Calculated properties

Task: estimate the DFT (r2SCAN) result for Mg2Ti3O8(0001) surface [P63mc] (remark: may be polar).
Answer: surface energy 1.16 J/m^2